SevenNet-0 (machine-learned potential) predicts that an As atom occupying a Si lattice site (next to 3 Ru, 4 Sc and 2 Ti) in Ru<sub>3</sub>Sc<sub>2</sub>Si<sub>3</sub>Ti [Cm] (1/9 substitution) has a substitution energy of -0.2 eV.
r2SCAN+SOC predicts that a Hg atom occupying a Zn lattice site in Ca<sub>3</sub>Ni<sub>2</sub>Sb<sub>4</sub>Zn<sub>2</sub> [P-3m1] (1/6 substitution) (remark: doubtful: it includes the strain energy of another functional's geometry) has a substitution energy of 0.6 eV.
DFT (LDA) gives a Cl atom occupying a N lattice site (site 5 of 7) in Hf<sub>3</sub>N<sub>7</sub>NbZr<sub>3</sub> [Cm] (1/21 substitution) (remark: doubtful: it includes the strain energy of another functional's geometry) a substitution energy of 5.1 eV.
r2SCAN+rVV10 gives Na substituting for Nb (site 2 of 2) in NbSe2 [P63/mmc] (1 in 12) (remark: doubtful: it includes the strain energy of another functional's geometry) a substitution energy of 2.7 eV.